Computed values

We ran PBEsol on Ni6AuCu2Sn3 in P-3m1 (-1% biaxial strain in the (0001) plane) and found that its strain normal to the (0001) plane is 0.797 %.
We ran PBEsol on Nb3CN2 in P-3m1 (biaxial ε∥ = -2.4%, (0001) plane) and found that its strain normal to the (0001) plane is 2.617 %.